Simulation summary

At the r²SCAN+rVV10 level, RuO<sub>4</sub> adsorbed on the clean β-Si<sub>3</sub>N<sub>4</sub>(0001) surface (0.67 intact molecules per nm²) (remark: not fully relaxed; the surface is metastable, as it has a lower form) shows a shortest bond from adsorbate Ru to surface N of 1.95 Å, a shortest bond from adsorbate O to surface Si of 1.59 Å and a largest change in Ru-O bond length on adsorption of 0.287 Å.